DFT results

Within HSE, Fr3CsH4O4 (space group P1) is found to have an isotropic shear modulus μ (Hill approximation) of 4.81 GPa, an E_VRH of 12.32 GPa, an E_mix (ref. FrHO and CsHO, both Cmc21) of 0.825 meV per atom, a νH of 0.279, a polycrystalline longitudinal sound velocity of 1.639 km s⁻¹ and a vt (polycrystal) of 0.907 km s⁻¹.
Within WC, SnGe2Se2Te (space group P3m1) (remark: doubtful: it includes the strain energy of another functional's geometry) is found to have a formation enthalpy of -0.2 eV atom⁻¹.